Within r2SCAN, LiBiB2O5 (C2/c) is found to have a distance to the next valence band of 0.17 eV.

Within r2SCAN, Y2Pt4Ga3Si (P-4m2, No. 115) is found to have a states at the Fermi level of 0.29 per eV per atom.

Within r²SCAN+U, NpO(PO4) (Pnma, No. 62) is found to have a sizes of spin moments (with spin-orbit coupling, Np) of 1.68 μB.

Within r2SCAN, Sr2HfRuO6 (Fm-3m, No. 225) is found to have a states at the Fermi level per eV per atom of its element (Sr 4d) of 0.033, a states at the Fermi level per eV per atom of its element (Hf 5d) of 0.10, a states at the Fermi level per eV per atom of its element (Ru 4d) of 1.73 and a states at the Fermi level per eV per atom of its element (O 2p) of 0.098.

CaNi2Pt3 (P6/mmm) was studied in r2SCAN, where its theoretical band gap with spin-orbit coupling equals 0.00 eV.

Within r2SCAN, CoCu3Ga6 (P3m1) is found to have a field gradient Vzz (Co) of 2.85 ×10²¹ V/m², a field gradient's asymmetry (Co) of 0.00, a quadrupole coupling size (Co) of 29.0 MHz and a highest NQR line (Co) of 6.20 MHz.

Within r²SCAN+rVV10, Ca4Pd3Bi8 (P-4m2, No. 115) is found to have a volume of 27.1 Å³/atom.

Within r2SCAN, Sc2Au4ZnAl (R-3m, No. 166) is found to have a width of hyperbolic range of 0.00 eV and a mean interband ε2 from 800 to 2500 nm of 34.

C18H15BrO3 (P2_1, No. 4) was studied in r²SCAN+rVV10, where its energy above hull equals 229 meV/atom, its cohesive energy equals 5.10 eV/atom and its density equals 1.59 g/cm³.

Within r²SCAN shifted to the HSE06 gap, SrAl12O19 (P63/mmc) is found to have a refractive index at long wavelengths of 1.71, an electronic permittivity of 2.94, a refractive index at 589 nm of 1.73, a birefringence at long wavelengths of 0.007, a birefringence at 589 nm of 0.007 and a Abbe number of 81. Experimentally, SrAl12O19 (P63/mmc) has a refractive index of 1.702 (at 589 nm, in the basal plane).

Within r²SCAN+rVV10 shifted to the HSE06 gap, DyErAg2Te4 (Cmm2) is found to have a refractive index at 589 nm (along a) of 3.78, a refractive index at 589 nm (along b) of 3.78 and a refractive index at 589 nm (along c) of 3.71.

CaPd2F8 (C2/m) was studied in HSE06, where its sizes of the largest moments within atomic spheres (Pd) equals 0.61 μB.

Within r2SCAN, ScTi5Ir6 (Immm, No. 71) is found to have an elastic constant (C44) of 81.5 GPa, an elastic constant (C55) of 140 GPa and an elastic constant (C66) of 69.4 GPa.

TlBi(CO3)2 (C2/c, No. 15) was studied in r2SCAN, where its formation energy equals -1.36 eV/atom.

Mg6ZrSn (Amm2, No. 38) was studied in r2SCAN, where its electrons per atom (filled shells, Zr 4d) equals 3.8, its band centre from the Fermi level (filled shells, Zr 4d) equals -1.38 eV, its electrons per atom (filled shells, Sn 5s) equals 1.7, its band centre from the Fermi level (filled shells, Sn 5s) equals -7.74 eV, its electrons per atom (filled shells, Sn 5p) equals 3.9 and its band centre from the Fermi level (filled shells, Sn 5p) equals -2.97 eV.

CaCu3O(PO4)3 (P2_1/m, No. 11) was studied in r2SCAN, where its field gradient Vzz (Ca) equals -1.59 ×10²¹ V/m², its field gradient's asymmetry (Ca) equals 0.95, its quadrupole coupling size (Ca) equals 1.57 MHz and its highest NQR line (Ca) equals 0.303 MHz.

LaPt2Au4 (I4/mmm) was studied in r2SCAN, where its states at the Fermi level equals 0.38 per eV per atom.

Within r²SCAN+rVV10 shifted to the HSE06 gap, TcCl2F5 (P-1, No. 2) is found to have a theoretical onset above band gap of 0.01 eV, an onset of direct absorption at 10 per μm of 1.06 eV, a direct absorption at 589 nm of 4.3 per μm and an efficiency of an ideal solar cell 0.5 μm thick by direct absorption of 18.4 %.

Within r2SCAN, silver yttrium molybdate (I-4m2, No. 119) is found to have an electron mass (in the ab plane) of 1.1 m_e and an electron mass (along c) of 1.2 m_e.

Within r2SCAN, NbNiZn2 (I4/mmm) is found to have a mean spins with what they induce (Ni) of 0.66 μB.

Zr3InN (C2/m) was studied in r2SCAN, where its interband ε2 (3 eV) equals 14 and its interband ε2 (5 eV) equals 8.1.

KSrBr3 (R-3, No. 148) was studied in HSE06, where its theoretical least direct gap equals 5.81 eV, its theoretical band gap with spin-orbit coupling equals 5.66 eV and its theoretical least direct gap with spin-orbit coupling equals 5.66 eV.

Within r²SCAN+rVV10, In2GaAs3 (I-4m2) is found to have a bulk over shear modulus of 1.94, a longitudinal sound speed of 4.42 km/s, a transverse sound speed of 2.44 km/s, a mean sound speed of 2.72 km/s, a Debye temperature of 273 K and a minimum lattice thermal conductivity of 0.59 W/(m K).

Within r2SCAN, Nb4SiC2P (P-6m2, No. 187) is found to have a bulk modulus of 225 GPa.